Formula  Functional  Remark  Φ_Bn [eV]  Φ_Bp [eV]
tetragonal Mo₅Si₃(110)/cubic BaS(100) Schottky contact  r²SCAN+rVV10 with HSE06 band edges  this method failed a lab check: a barrier's change between two metals on one substrate  0.259  2.81
cubic Ir(100)/orthorhombic KAuO₂(010) Schottky contact  r²SCAN+rVV10 with HSE06 band edges  this method failed a lab check: a barrier's change between two metals on one substrate  1.96  0.937
Ru/SiGe(110)  r²SCAN with HSE06 band edges  -  0.777  0.257
face-centered cubic Au(111)/tetragonal Zr₃GeO₈(001) Schottky contact, fit 2  r²SCAN+rVV10 with HSE06 band edges  this method failed a lab check: a barrier's change between two metals on one substrate  1.72  3.99
cubic YPt₃(110)/cubic ZnSe(110) Schottky contact  r²SCAN+rVV10 with HSE06 band edges  this method failed a lab check: a barrier's change between two metals on one substrate  1.06  1.28
face-centered cubic Au(111)/trigonal Nd₂O₂Se(0001) Schottky contact  r²SCAN+rVV10 with HSE06 band edges  this method failed a lab check: a barrier's change between two metals on one substrate; 4f levels left out  2.10  0.881
hexagonal La(0001)/monoclinic HfO₂(101̄) Schottky contact  r²SCAN+rVV10 with HSE06 band edges  this method failed a lab check: a barrier's change between two metals on one substrate  1.08  4.58
P63/mmc Sr(0001) on Cmc21 Zn2PN3(100)  r²SCAN+rVV10 with HSE06 band edges  this method failed a lab check: a barrier's change between two metals on one substrate  1.99  2.22
cubic Ca(100)/trigonal CaZn₂As₂(101̄1) Schottky contact  r²SCAN+rVV10 with HSE06 band edges  this method failed a lab check: a barrier's change between two metals on one substrate  0.685  0.529
hexagonal Ti(0001)/rhombohedral MgTiO₃(0001) Schottky contact  r²SCAN+rVV10 with HSE06 band edges  this method failed a lab check: a barrier's change between two metals on one substrate  0.555  4.71
Fm-3m InTe(100) on Pca21 ZrO2(110), fit 3  r²SCAN+rVV10 with HSE06 band edges  this method failed a lab check: a barrier's change between two metals on one substrate  1.87  3.63
monoclinic Ta₂Se₃(101̄)/cubic RuGe(110) Schottky contact  r²SCAN+rVV10 with HSE06 band edges  this method failed a lab check: a barrier's change between two metals on one substrate  0.370  0.180
orthorhombic TiGe₂(111)/zinc-blende AgI(110) Schottky contact  r²SCAN+rVV10 with HSE06 band edges  this method failed a lab check: a barrier's change between two metals on one substrate  1.21  1.06
3C-Ag(110)/rhombohedral CuInO₂(011̄2) Schottky contact  r²SCAN+rVV10 with HSE06 band edges  this method failed a lab check: a barrier's change between two metals on one substrate  0.401  1.29
rock-salt NbN(100)/K2NiF4-type Ba₂ZrS₄(001) Schottky contact  r²SCAN+rVV10 with HSE06 band edges  this method failed a lab check: a barrier's change between two metals on one substrate  -0.444  1.81
P4/mmm TaRu(101) on Fm-3m MgO(100)  r²SCAN+rVV10 with HSE06 band edges  this method failed a lab check: a barrier's change between two metals on one substrate  2.35  4.34
Pd₂Si/ZnS(001)  r²SCAN with HSE06 band edges  this method failed a lab check: a barrier's change between two contacts on one III–V crystal; this method failed a lab check: a barrier's change between two nitrides or other such compounds on Si or Ge  1.83  1.53
hexagonal MoN(112̄0)/trigonal CaMg₂As₂(0001) Schottky contact  r²SCAN+rVV10 with HSE06 band edges  this method failed a lab check: a barrier's change between two metals on one substrate  0.759  1.08
hexagonal Mn₅Ge₃(0001)/rhombohedral RbErO₂(0001) Schottky contact  r²SCAN+rVV10 with HSE06 band edges  this method failed a lab check: a barrier's change between two metals on one substrate; 4f levels left out  2.44  2.65
I4/mcm Hf2Ge(112) on Pmc21 AlGaN2(010) [wurtzite (10-10)]  r²SCAN+rVV10 with HSE06 band edges  this method failed a lab check: a barrier's change between two metals on one substrate  1.52  2.87
Fm-3m Ag(111) on R-3m Ba3As2O8(0001)  r²SCAN+rVV10 with HSE06 band edges  this method failed a lab check: a barrier's change between two metals on one substrate  3.14  3.13
rhombohedral MoB₂(011̄2)/trigonal HfS₂(0001) Schottky contact  r²SCAN+rVV10 with HSE06 band edges  this method failed a lab check: a barrier's change between two metals on one substrate  0.247  1.60
orthorhombic Nb₂B₃(111)/cubic BaF₂(111) Schottky contact, fit 2  r²SCAN+rVV10 with HSE06 band edges  this method failed a lab check: a barrier's change between two metals on one substrate  2.34  6.50
Fm-3m Au(111) on P-3m1 TiS2(0001)  r²SCAN+rVV10 with HSE06 band edges  this method failed a lab check: a barrier's change between two metals on one substrate  0.270  0.345